First-principles data

| compound | space group | system | theory | result |
|---|---|---|---|---|
| orthorhombic TiSiO4 | Pmmm | ε_biax = -1% in the (001) plane | PBEsol | energy relative to the unstrained cell 4.313 meV/atom; mean in-plane stress, positive in tension -7.206 GPa |
| Li2TeCl6 | P-31m | +3% uniaxial strain along [1-100] | SevenNet-l3i5+D3(BJ) (machine-learned potential) | energy relative to the unstrained cell 2.466 meV/atom; uniaxial stress, positive in tension 1.085 GPa |
| Na2Al2As3 | P21/c | +2.4% biaxial strain in the (010) plane | r2SCAN | energy relative to the unstrained cell 6.210 meV/atom; mean in-plane stress, positive in tension 1.724 GPa |
| monoclinic Mg2CdZnO4 | Pm | +1.6% axial strain along [100] at fixed cross-section | PBEsol | energy relative to the unstrained cell 1.501 meV/atom; uniaxial stress, positive in tension 2.624 GPa |
| V4Cr | R-3m | -3% uniaxial strain along [0001], other dimensions held | MACE-MPA-0 (machine-learned potential) | energy relative to the unstrained cell 10.79 meV/atom; uniaxial stress, positive in tension -9.189 GPa |
| 3R-CuInO2 | - | sheared by +3.38% between the [0001] and [11-20] axes | PBEsol | energy relative to the unstrained cell 0.875 meV/atom; shear stress 0.611 GPa |
| CrSi2 | Fddd | +3.38% shear strain between [010] and [100] | PBEsol | energy relative to the unstrained cell 7.202 meV/atom; shear stress 5.895 GPa |
| tetragonal Ba2ScTaO6 | P4/mmm | -1.5% uniaxial deformation along [001] | LDA | energy relative to the unstrained cell 2.854 meV/atom; uniaxial stress, positive in tension -4.316 GPa |
| trigonal LaGaN2 | P3_121 | -3.6% uniaxial deformation along [0001] | MACE-MPA-0 (machine-learned potential) | energy relative to the unstrained cell 8.548 meV/atom; uniaxial stress, positive in tension -4.947 GPa |
| tetragonal CoNiP | P4/nmm | under biaxial strain of +3% in the (100) plane, other dimensions fixed | PBEsol | energy relative to the unstrained cell 30.31 meV/atom; mean in-plane stress, positive in tension 14.51 GPa |
| MoW5Ir4Ni2 | Cm | +2.4% biaxial strain in the (001) plane, other dimensions held | PET-OMAD-S (machine-learned potential) | energy relative to the unstrained cell 32.42 meV/atom; mean in-plane stress, positive in tension 14.43 GPa |
| BaSiO3 | P212121 | -3.6% biaxial strain in the (100) plane | CHGNet 0.3.0 (machine-learned potential) | energy relative to the unstrained cell 13.75 meV/atom; mean in-plane stress, positive in tension -3.748 GPa |
| Ruddlesden-Popper Sr2SnO4 | I4/mmm | -3% uniaxial deformation along [110] | PET-OMAD-S (machine-learned potential) | energy relative to the unstrained cell 6.298 meV/atom; uniaxial stress, positive in tension -4.613 GPa |
| tetragonal TiTe3 | P4/mmm | ε_biax = +2% in the (110) plane | SevenNet-l3i5 (machine-learned potential) | energy relative to the unstrained cell 7.573 meV/atom; mean in-plane stress, positive in tension 2.089 GPa |
| cubic IrSn2 | Fm-3m | ε_biax = +0.8% in the (001) plane | PET-MAD-S 1.6 (machine-learned potential) | energy relative to the unstrained cell 1.256 meV/atom; mean in-plane stress, positive in tension 1.163 GPa |
| SC16 GaAs | - | -3% uniaxial deformation along [111] | N12 | energy relative to the unstrained cell 7.059 meV/atom; uniaxial stress, positive in tension -3.485 GPa |